Simulation summary

Crystal  System  Method  Remark  ⁶⁷Zn quadrupolar coupling constant C_Q [MHz]
amorphous indium zinc oxide with an atomic In:Zn ratio of 2:1  Zn atom (bonded to 4 O at 1.95 to 2.16 Å), quenched sample no. 8, free of defects  LAK on r²SCAN geometries  such values missed their lab check; a learned potential made the glass  -23.5